one Rh atom on free-standing monolayer h-BN with a six-atom hole (one ring) whose 6 rim atoms each carry one H
functional: HSE06+rVV10 on r2SCAN+rVV10 geometries
remark: not checked against measurements; leaving the opening costs more
Eb for penetration through the sheet, from the most stable site: 0.69 eV

product complex of the gas-phase protolysis Mo(CH2CHCH2)Cp(CO)2 + CH3OH → Mo(CH2CHCH2)(CH3O)(CO)2 + CpH, multiplicity: singlet
functional: ωB97M-V//ωB97X-D3(BJ)
remark: not checked against measurements
ΔH(298 K) relative to separated reactants: 127.9 kJ mol⁻¹

gaseous CoBr2, name: cobalt dibromide
functional: binary-encounter-Bethe (BEB) theory on Hartree-Fock orbitals with an ωB97M-V threshold
remark: not checked against measurements; Hartree-Fock's electronic state may differ from DFT's
total electron ionization cross section at 12 eV: 0.320 Å²
total electron ionization cross section at 15 eV: 2.21 Å²
total electron ionization cross section at 20 eV: 4.92 Å²
total electron ionization cross section at 30 eV: 8.09 Å²
total electron ionization cross section at 50 eV: 10.4 Å²
total electron ionization cross section at 70 eV: 10.6 Å²

bare Mo(110), Cl atom (in BCl2; bonded to B, and to 2 Mo of the surface) of the adsorbed product of the step BCl3 → BCl2* + Cl*, coverage 0.89 per nm²
functional: PBEsol ΔSCF on r2SCAN+rVV10 geometries
remark: its lab check passed, but had no case like this; the product may have lower forms
Cl 2p3/2 core-level binding energy relative to EF (calibrated against one experimental peak): 199.94 eV

aqueous [Fe(NO3)(OH)(H2O)4]⁺, octahedral, sextet, ligand bound by 1 O; ligand, in any protonation state: nitrate
functional: B3LYP-D4/C-PCM with no outer waters
remark: a structure keeps a stray imaginary mode
highest normal-mode frequency (harmonic): 3813 cm-1

hydrogenated amorphous silicon carbonitride (SiCN:H) with 39% H (modelled as Si36N22C28H54), reaction Si-H + HF → Si-F + H2 of one molecule with one Si-H bond, at one 1.49 Å bond picked for a low transition state, with the attacked Si bonded to 1 H, 2 N and 1 C, and the leaving H to 1 Si, with the molecule beside it, before it reacts
functional: r2SCAN+rVV10
remark: the glass is a bond-switching model
r(Si_attacked–H_leaving): 1.51 Å
Si(attacked)–F(molecule) distance: 3.53 Å
distance between the attacking molecule's fluorine and the transferring hydrogen: 0.95 Å
leaving-H to transferred-H distance: 1.41 Å

3C-SiC, interstitial B atom (B(i)), net charge +3 per defect, number density 1 x 10^20/cm^3, scattering by free charge carriers excluded
functional: HSE06 (partly with r2SCAN force constants) + T-matrix and Boltzmann transport
remark: the same calculation in r2SCAN missed its lab check on dopants that give free carriers; the defect's scattering is probably a little low
mean defect-induced phonon scattering rate at 2 THz: 0.024 ns⁻¹
mean defect-induced phonon scattering rate at 3 THz: 0.14 ns⁻¹
mean defect-induced phonon scattering rate at 4 THz: 0.57 ns⁻¹
mean defect-induced phonon scattering rate at 6 THz: 5.0 ns⁻¹
mean defect-induced phonon scattering rate at 8 THz: 52 ns⁻¹
mean defect-induced phonon scattering rate at 12 THz: 160 ns⁻¹

SiO2 (amorphous, dried, strained and exposed Si, free OH: 1.4/nm²), N atom (bonded to H, N and C) of intact adsorbed benzotriazole, surface coverage 0.69 nm⁻²
functional: r2SCAN+rVV10
remark: one small patch, and a learned potential made the glass; the surface is metastable, as it has a lower form
d_N-H: 1.01 Å
r(N-N): 1.33 Å
d_N-C: 1.37 Å
height h above the top non-H atom of the adsorbate-free slab: 1.9 Å

Si2CN4 (space group Aea2), Ge at the C position (GeC)
functional: G0W0@r2SCAN + r2SCAN relaxation energies
remark: the host's gap may be too narrow; not converged with the cell's size; not checked against measurements
(0/1-) defect level above the top of the valence band: 3.31 eV
(1-/2-) defect level above the top of the valence band: 4.64 eV

gaseous GaI3⁺, doublet, cation of: gallium triiodide
functional: ωB97X-D3(BJ)
harmonic vibrational wavenumber (mode 1 of 6, in increasing order): 52 cm-1
harmonic vibrational wavenumber (mode 2 of 6, in increasing order): 78 cm-1
harmonic vibrational wavenumber (mode 3 of 6, in increasing order): 94 cm-1
harmonic vibrational wavenumber (mode 4 of 6, in increasing order): 179 cm-1
harmonic vibrational wavenumber (mode 5 of 6, in increasing order): 205 cm-1
harmonic vibrational wavenumber (mode 6 of 6, in increasing order): 373 cm-1

La3Pt2 (space group R-3), r2SCAN structure
functional: r2SCAN with spin–orbit coupling + Boltzmann transport with a constant mean free path
remark: the same calculation in r2SCAN missed its lab check; the mean Hall coefficient's sign depends on the scattering that is assumed
Hall carrier density at 295 K from the absolute value of the average Hall coefficient: 1.17 ×10²² cm⁻³
μH(295 K) per nm of mean free path: 1.48 cm²/(V s)

reaction 3 Pt(CH2CHCH2)2(g) + SiH2Cl2(g) → Pt3Si(s) + 3 CH3CHCH2(g) + 3/2 C2H4(g) + 3 C2H2(g) + 2 HCl(g)
functional: rev-vdW-DF2
remark: this method missed its lab check, putting depositions too far uphill
ΔE_elec of reaction: 2.14 eV
reaction free energy ΔG(T = 200 °C, pi = 1 bar for each gas): -2.48 eV
reaction free energy ΔG(T = 300 °C, pi = 1 bar for each gas): -3.37 eV
reaction free energy ΔG(T = 400 °C, pi = 1 bar for each gas): -4.25 eV